Ge2 Ir1 Ni3 Si2 (Pm, monoclinic), +3% biaxial strain in the (100) plane by PBE → density of states N(E) averaged over approximately E$_F$ ± 0.2 eV 0.360 states/eV per atom, E$_{strain}$ 14.64 meV atom⁻¹, ⟨σ$_∥$⟩ (tension positive) 5.625 GPa
NbW2S5Se, sheet, +3% uniaxial strain along a shortest lattice vector by GFN1-xTB (tight binding) → density of states N(E) averaged over approximately E$_F$ ± 0.2 eV 0.596 states/eV per atom, E$_{strain}$ 6.448 meV atom⁻¹, uniaxial stress (tension positive) 2.310 N/m
As2 Mo2 O1 (R$\bar{3}$m, rhombohedral), +3% uniaxial strain along [0001], other dimensions held by r2SCAN → density of states N(E) averaged over approximately E$_F$ ± 0.2 eV 0.751 states/eV per atom, E$_{strain}$ 9.140 meV atom⁻¹
Cd3 Cu3 P4 (P$\bar{4}$3m, cubic), on the lattice of Cu3Zn3P4 by PBE → density of states N(E) averaged over approximately E$_F$ ± 0.2 eV 0.423 states/eV per atom
Te1 Zn1 (P6$_3$/mmc, hexagonal), at 1 GPa by r2SCAN → density of states N(E) averaged over approximately E$_F$ ± 0.2 eV 0.227 states/eV per atom, average band velocity magnitude at E$_F$ 5.627 10⁵ m/s
Cr1 Mo1 N3 V1 (P3m1, trigonal), at 4.5 GPa by PBE (remark: doubtful) → density of states N(E) averaged over approximately E$_F$ ± 0.2 eV 0.553 states/eV per atom, spin polarization near the Fermi level -30.38 %, largest atomic spin magnetic moment 2.236 Bohr magnetons
ordered AlP$_{0.5}$Sb$_{0.5}$ (P4/mmm, tetragonal) by PBEsol → density of states N(E) averaged over approximately E$_F$ ± 0.2 eV 0.510 states/eV per atom
Si6 Ta1 W2 (C2/m, monoclinic) by LDA (VWN) → density of states N(E) averaged over approximately E$_F$ ± 0.2 eV 0.243 states/eV per atom
Fe2CoNi (Pmmm) by PBEsol → density of states N(E) averaged over approximately E$_F$ ± 0.2 eV 1.067 states/eV per atom, average band velocity magnitude at E$_F$ 2.807 10⁵ m/s, spin polarization near the Fermi level -42.69 %, largest atomic spin magnetic moment 2.509 Bohr magnetons
Co1 Mn1 O6 Sr2 (P4/mmm, tetragonal), -3% uniaxial strain along [110], other dimensions held by PBEsol → density of states N(E) averaged over approximately E$_F$ ± 0.2 eV 0.615 states/eV per atom, spin polarization near the Fermi level 4.94 %, largest atomic spin magnetic moment 2.127 Bohr magnetons, E$_{strain}$ 8.711 meV atom⁻¹, σ (uniaxial, tension positive) -8.864 GPa
Cd5 Ga3 (Pmmm, orthorhombic) by PBEsol → density of states N(E) averaged over approximately E$_F$ ± 0.2 eV 0.377 states/eV per atom
N1 Si1 Ti1 (Pmn2$_1$, orthorhombic) by LAK → density of states N(E) averaged over approximately E$_F$ ± 0.2 eV 0.195 states/eV per atom, spin polarization near the Fermi level -15.10 %, largest atomic spin magnetic moment 0.758 Bohr magnetons
As1 Ga2 In1 N2 (P3m1, trigonal), -1% biaxial strain in the (11-20) plane by PBE+SOC → density of states N(E) averaged over approximately E$_F$ ± 0.2 eV 0.105 states/eV per atom
I1 Ni2 P1 (P3m1, trigonal) by PBEsol → density of states N(E) averaged over approximately E$_F$ ± 0.2 eV 0.976 states/eV per atom, average band velocity magnitude at E$_F$ 2.596 10⁵ m/s
beta-LiAl (Fd-3m), +3% uniaxial strain along [001] by TPSS → density of states N(E) averaged over approximately E$_F$ ± 0.2 eV 0.164 states/eV per atom, average band velocity magnitude at E$_F$ 5.805 10⁵ m/s, E$_{strain}$ 1.161 meV atom⁻¹, σ (uniaxial, tension positive) 1.304 GPa
C2 N2 Ta3 W1 (Cm, monoclinic), +2.4% biaxial strain in the (100) plane by PBE → density of states N(E) averaged over approximately E$_F$ ± 0.2 eV 0.417 states/eV per atom, E$_{strain}$ 28.61 meV atom⁻¹, ⟨σ$_∥$⟩ (tension positive) 16.68 GPa